Simulation summary

SevenNet-0 (machine-learned potential) run on 3R-CuRhO2, biaxially strained by +1.5% in the (0001) plane finished: lowest ω_opt(Γ) (< 0 if imaginary) = 96.49 1/cm
PBEsol run on GeSi7 in #38, uniaxial strain ε = +0.5% along [001] finished: cell length a = 3.866 Å, lattice constant b = 7.724 Å, length of lattice vector c = 10.98 Å, density ρ = 2.728 g cm⁻³, mean nearest-neighbour distance = 2.361 Å, distance from germanium to the closest atom in its first coordination shell = 2.389 Å
optB86b-vdW run on Sn6SiC5 in #8, under 6 GPa finished: density of states within about 0.4 eV of the Fermi energy = 0.262 states/eV per atom
HSE03 run on TiVO4 in #26 finished: net spin moment = 0.17 Bohr magnetons per atom